{"compound": "PdZn3", "space_group": "I4/mmm", "method": "SG4", "density of states within about 0.2 eV of the Fermi level [states/eV per atom]": 0.311}
{"compound": "Mg6CrS8", "space_group": "Fm-3m", "system": "neutral O interstitial, 30-atom cell, from the pure elements", "method": "r2SCAN meta-GGA", "formation energy [eV]": -0.99}